| Formula | Space group | System | Method | Remark | Result |
|---|---|---|---|---|---|
| PdPt₁₁Te₆ | P1 | far pair | r2SCAN-L | - | density of states within about 0.4 eV of the Fermi level 0.450 states/eV per atom |
| Bi₄La₃SbY₂ | Imm2 | - | DFT (PBEsol) | - | calculated band gap 0.00 eV |
| Ga₄P₃Sb | R3m | neutral Ga antisite on the P site (Ga_{P}) (site 2 of 3), 32-atom cell, from the pure elements | PET-OMat-S (machine-learned potential) | - | formation energy 2.02 eV |
| As₂K₅Rb(112̄0) surface | P3m1 | 11.5 Å film | HSEsol | - | calculated band gap 0.38 eV |
| C₅Hf₆N₂Ti | Cm | neutral C vacancy (V_{C}) (site 1 of 5), 42-atom cell, from the pure elements | DFT (PBEsol) | - | formation energy 1.08 eV |
| NO₅Sc₅ | C2/m | - | SevenNet-0 (machine-learned potential) | - | lowest optical phonon at the zone centre (negative if imaginary) 118.8 cm⁻¹ |
| Al₂C₂Cr₃Ta | P3m1 | neutral interstitial O (Oᵢ), 32-atom cell, from the pure elements | optB88-vdW | doubtful: it includes the strain energy of another functional's geometry | formation energy -2.59 eV |
| Au3Ag | P-6m2 | (11-20) surface, 4.3 Å film | EAM (force field) | - | surface energy 1.13 J/m² |
| GaHRbSb(112̄0) surface | P3m1 | 6.5 Å film | r2SCAN meta-GGA | - | ionization potential 3.96 eV |
| RhSnTa₄ | I422 | - | r2SCAN meta-GGA | - | density of states within about 0.4 eV of the Fermi level 0.795 states/eV per atom |
| MgTiZn | P4/nmm | - | DFT (PBEsol) | - | bulk modulus 70 GPa |
| B₂PbSe₄(100) surface | I422 | 3.7 Å film | MACE-MPA-0 (machine-learned potential) | - | surface energy 0.25 J/m² |